At the optB88-vdW level, HfZrTiPtS8 in P2/m shows a calculated smallest direct gap of 0.441 eV.
According to r2SCAN, CrI3Rb in C2/m (ferromagnetic (001) planes stacked antiferromagnetically) has a calculated smallest direct gap of 0.179 eV.